{"formula": "SiO2/Si(001) system with nitrogen incorporation", "case": "Si atom (bonded to 1 O at 1.68 Å and 2 Si at 2.40 Å; 2.5 Å from the defect's centre; 1.3 Å into the Si from the interface) at a regular Si-Si bond with added F (charge -1; 1.2 Å into the Si from the interface) in a stack", "xc": "HSE06 ΔSCF", "remark": "atoms' shifts narrowly missed their lab check; one small model of the interface; atoms move off their sites; the frozen core made Si's shifts 12% too large in test molecules", "Si 2p core-level shift (CLS) referenced to the same atom in the defect-free cell [eV]": -1.17}